Simulation summary

[DFT-PBEsol] trigonal Zr₂AlRu₃ [P-3m1]: polycrystalline transverse sound velocity = 3.211 km/s, θ_D^el = 426.8 K
[PET-OMat-S (machine-learned potential)] trigonal TiV₂Fe₃ [P-3m1]: polycrystalline transverse sound velocity = 2.856 km/s, θ_D^el = 415.6 K
[PET-MAD-S 1.6 (machine-learned potential)] luzonite-type InGa₃N₄: polycrystalline transverse sound velocity = 3.797 km/s, θ_D^el = 544.6 K
[MACE-MPA-0 (machine-learned potential)] monoclinic Na₄SiGeO₆ [Cm]: polycrystalline transverse sound velocity = 3.271 km/s, θ_D^el = 450.9 K
[MACE-MPA-0+D3(BJ) (machine-learned potential)] orthorhombic SnGeSi₂O₈ [Immm]: polycrystalline transverse sound velocity = 5.070 km/s, θ_D^el = 794.6 K
[DFT (r2SCAN)] SnSi3Ge4 [P-43m]: polycrystalline transverse sound velocity = 3.492 km/s, θ_D^el = 404.0 K
[SevenNet-0 (machine-learned potential)] tetragonal Nb₈Ni₂SnSi [P422]: polycrystalline transverse sound velocity = 2.084 km/s, θ_D^el = 273.5 K
[DFT-PBEsol] orthorhombic Na₄Mg₂SeS₃ [Fmm2]: polycrystalline transverse sound velocity = 2.454 km/s, θ_D^el = 277.9 K
[DFT-PBEsol] cubic ZnCdAl₄O₈ [F-43m]: polycrystalline transverse sound velocity = 4.054 km/s, θ_D^el = 626.1 K
[MACE-MPA-0 (machine-learned potential)] orthorhombic YCoNi₄ [Cmmm]: polycrystalline transverse sound velocity = 3.007 km/s, θ_D^el = 417.2 K
[Stillinger-Weber (force field)] trigonal Cd₆SeSTe₄ [P3]: polycrystalline transverse sound velocity = 2.029 km/s, θ_D^el = 213.8 K
[PET-OMat-S+D3(BJ) (machine-learned potential)] tetragonal HfZr₃Si₄S₄ [I4mm]: polycrystalline transverse sound velocity = 4.188 km/s, θ_D^el = 540.9 K
[GFN1-xTB (tight binding)] SnSi5 [P21/m]: polycrystalline transverse sound velocity = 3.560 km/s, θ_D^el = 414.1 K
[DFT-PBE] Al2In2Sb3As [Cmm2]: polycrystalline transverse sound velocity = 2.299 km/s, θ_D^el = 240.6 K
[PET-OMat-S (machine-learned potential)] orthorhombic LaTh₂Ir₃Cd₃ [Amm2]: polycrystalline transverse sound velocity = 1.584 km/s, θ_D^el = 187.0 K
[SevenNet-l3i5 (machine-learned potential)] monoclinic BaPbS₂O₆ [P2₁/m]: polycrystalline transverse sound velocity = 1.791 km/s, θ_D^el = 233.5 K